Calculated properties

At the transition-state theory on rev-vdW-DF2//r2SCAN+rVV10 (no better than guessing on published processes) level, the initial uptake of MoCl5 after the inhibitor bis(dimethylamino)dimethylsilane (100 Pa; a full layer wherever it stays) on bare cobalt(0001) versus amorphous SiO2, OH coverage 4.1 nm⁻² (p_precursor = 10 Pa) (remark: this method missed its lab check on sticking probabilities; first steps on ideal surfaces, not a film's selectivity; one patch of a glass that a learned potential made; the slab has a lower form; this approach missed its lab check on selectivity) shows a log10 of the ratio of the uptake rate on Co(0001) to that on SiO2 at 250 °C of 9.2.